DFT results

Calculations on BCl₃ adsorbed on H-terminated Si(110), with one H on each top Si atom (coverage 0.80 per nm², intact) with r2SCAN+rVV10 yield a shortest nonbonded distance from adsorbate B to surface H of 2.60 Å and a largest change in B-Cl bond length on adsorption of 0.003 Å.